Simulation summary

cubic magnesium peroxide(2 1 0), outermost layer O, subsurface Mg, from the bulk band edges by r²SCAN => ionization energy 6.23 eV
cinnabar-type mercury selenide, point defect V_Hg by r2SCAN+rVV10 with HSE06 band edges => charge-state transition level (0/+2) referenced to the VBM 0.48 eV, charge-state transition level (0/+2) under the CBM 0.94 eV, charge-state transition level (-1/0) referenced to the VBM 0.56 eV, charge-state transition level (-1/0) under the CBM 0.86 eV, charge-state transition level (-2/-1) referenced to the VBM 0.59 eV, charge-state transition level (-2/-1) under the CBM 0.83 eV